First-principles data

GGA-PBE run on Ba2CrS6V (#164), on the lattice of Ba2TiVS6 finished: net magnetization = 0.25 μ_B/atom